Calculated properties

crystal & symmetry & system & method & remark & result \\
\hline
vertical heterostructure of one ZrS$_2$ monolayer on one polar α-In$_2$Se$_3$-type Al$_2$Se$_3$ monolayer & - & 1×1 on 1×1 cells, the polar layer strained to fit, as the polar layer's dipole switches from away from ZrS2 to toward it & optB86b-vdW & not checked against measurements; rough, as the gap is nearly or fully closed; sensitive to the choice of valence shells & change in energy -1.51 meV/Å² \\
CoCl$_2$(10-14) surface with one added formula unit of CoCl$_2$ & - & reaction Co(OCH3)2* → Co(OCH3)2(g) at the added Co atom (originally bonded to 4 Cl), 1.49 nm² cell & HSE06-D3(BJ)//r2SCAN+rVV10 & not checked against measurements & desorption energy of the etch product 2.20 eV \\
β-Si$_3$N$_4$(0001) with 6.0 NH$_2$/nm² and 6.0 NH/nm² & - & band of the wag of NH2 bonded to Hf and Si (mixed with the Si-N stretch of NH2 bonded to Hf and Si; the 4th highest in wavenumber of 4 such; one mode per cell) at the reacting site after the step N-H* + HfI4 → N-HfI3* + HI, 1.5 nm² cell & rev-vdW-DF2 & such values missed their lab check in r2SCAN+rVV10; the product may have lower forms; less sure, as it couples to atoms that were held & harmonic wavenumber 764 cm-1 \\
wurtzite AlN & P63mc & Ce on Al's site, neutral, 1 unpaired electron, 1e20 defects/cm³, averaged over directions & HSE06 (partly with r2SCAN force constants) + T-matrix and Boltzmann transport & the same calculation in r2SCAN missed its lab check; leaves out scattering by the defect's spin or reorientation & lattice thermal conductivity at 300 K (with only the defect's mass change) 132 W/(m K); lattice thermal conductivity at 300 K (with only the defect's force-constant change) 149 W/(m K) \\
short-circuited Ru(0001)/Pca2_1-ZrO$_2$(111)/Ru(0001) heterostructure & - & 6 cation planes thick, hcp Ru strained to fit the film, abrupt single-domain model, polarization counted from cubic fluorite, with 1/2 O added for each outermost cation at its top interface, polarized away from the top interface & r2SCAN+rVV10 & not checked against measurements & shift of the top interface's electron barrier from the stoichiometric interface's 0.49 eV \\
Ge-I & - & ($\mathrm{V_{Ge}}$ + $\mathrm{P_{Ge}}$) complex, at the measured lattice, charge -2, spin 1/2, about Cs symmetry, nucleus: Ge with 4 Ge at 2.45 to 2.46 Å, 4.32 Å from the atom with the most spin, mean of 2 alike & HSE06 hybrid DFT & probably depends on the cell's size; sensitive to the k-mesh; the isotropic part lacks core polarization & principal ⁷³Ge hyperfine value (smallest in size) -3.30 MHz; principal ⁷³Ge hyperfine value (middle in size) -3.37 MHz; principal ⁷³Ge hyperfine value (largest in size) -6.38 MHz \\
2H-Se$_2$W & P6$_3$/mmc, no. 194 & ($\mathrm{V_{W}}$ + $\mathrm{Cl_{Se}}$) complex, 2H polytype, at the measured lattice, charge 0, C1 but nearly Cs symmetry, atom: the defect's Cl, with 2 W as neighbours & HSE06 hybrid DFT & the ground state's spin is unsure & single-atom (Einstein) wavenumber (stiffest axis, with all other atoms held) 293 cm-1 \\
ferroelectric orthorhombic HfO$_2$ & - & ($\mathrm{V_{O}}$ + $\mathrm{Si_{Hf}}$) complex, charge -3, spin 1/2, on the O site with 3 Hf at a mean 2.10 Å, about C1 symmetry, nucleus: Si with 2 O at 1.76 to 1.79 Å and 2 Hf at 2.59 to 2.83 Å, part of the defect and with the most spin & r2SCAN on HSE06 geometries & the electron may be partly the host's own & net spin on the atom (in its Voronoi cell) 0.270 electrons \\
bare Ir(111) & - & ordered monolayer of the alcohol C4H10O (R-OH → RO* + ½ H2, R = butyl), 3.93 molecules per nm², 1 per cell & rev-vdW-DF2 & this kind of calculation missed its lab check & monolayer thickness (from the uncoated surface's top atom to the molecules', not counting H) 4.9 Å \\
amorphous HfO$_2$ film on a monolayer of WSe$_2$ & - & Hf atom (bonded to 5 O at 1.96 to 2.16 Å; 2.2 Å from the defect's centre; 2.1 Å into the amorphous HfO2 from the interface) at an O vacancy (charge +2; 4.2 Å into the amorphous HfO2 from the interface) in a stack & PBEsol ΔSCF on HSE06+D3(BJ) geometries & atoms' shifts narrowly missed their lab check; one small model of the interface; atoms move off their sites; the frozen core made Hf's shifts 21% too large in test molecules & core-level Hf 4f binding-energy shift (relative to the same atom without the defect) 0.57 eV; initial-state part of the Hf 4f shift (relative to the same atom without the defect) 0.58 eV; final-state (screening) part of the Hf 4f shift (relative to the same atom without the defect) -0.01 eV \\
SiCl$_4$* → SiCl$_3$* + Cl* step on PtSi(011) with Si termination, axes b < a < c, and 10.1 Pt per nm² preadsorbed & - & 1.58 nm² cell & rev-vdW-DF2 & not checked against measurements; the surface itself rearranges; an adsorbed state may be short-lived & reaction energy (each species adsorbed separately) -1.82 eV \\
Mn substituting for Al at the coincidence interface of RuAl(110) with N-terminated TiN(111) & - & one solute atom per 1.64 nm², matched at 13:21 surface cells, rotated by 11.3°, TiN strained by 1.7% and -1.2% & r2SCAN meta-GGA & not checked against measurements; an idealized interface, with no sites tried inside the TiN & segregation energy from a substitutional site in bulk RuAl (negative if bound) (most stable site) -0.15 eV \\
the aqueous cleavage of the Si-N bond of Si(OSiH3)(NH2)2-NHSiH3 (a cluster model of silicon oxynitride) by H3PO4 with H3O⁺ & - & 3 further explicit waters, etchant at 1 mol/L, its parts already together, an alternative to the lowest path found, associative path & ωB97M-V/C-PCM//B3LYP-D4 & this method missed its lab check; ωB97M-V's Si-N barriers are far below those from measured etch rates & Gibbs energy barrier at 25 °C (largest rise from the reactants or any minimum reached first) 44.4 kJ/mol \\
AlH2Cp adsorbed on Al-terminated NiAl(100) & - & - & detailed balance with unit sticking on optB88-vdW//rev-vdW-DF2 & the same calculation in rev-vdW-DF2 missed its lab check on binding energies; an adsorbate's ring lies on the surface, and has nearly left its metal & log10 of the desorption rate constant in s⁻¹ (200 °C) -16.7; log10 of the desorption rate constant in s⁻¹ (300 °C) -10.3; log10 of the desorption rate constant in s⁻¹ (400 °C) -5.8 \\
Al$_2$AsSb & P-4m2, no. 115 & $\mathrm{Re_{Al}}$, an ordered alloy & HSE06 hybrid DFT & - & zero phonon line (electron capture at charge +1) 0.91 eV; relaxation energy (electron capture at charge +1) 0.09 eV; emission peak if radiative (electron capture at charge +1) 0.83 eV; emission width at 300 K (electron capture at charge +1) 0.16 eV \\
bond scission of adsorbed CHCHCHCHCHCHO that gives CHCHCCHCHCHO* and H* on rhodium (100) & - & - & r2SCAN+rVV10//rev-vdW-DF2 & the same calculation in rev-vdW-DF2 missed its lab check & activation barrier from the adsorbed reactant 0.43 eV \\